1. GeNbSiV [Pmm2, #25], at 10 GPa: PBEsol density of electronic states g(E) within roughly 0.2 eV on either side of the Fermi level 0.457 states/eV per atom
2. As₃Ga₂In [Pm, #6], Pm order with 44% unlike pairs: PET-MAD-S 1.6 (machine-learned potential) ΔEf -0.40 eV atom⁻¹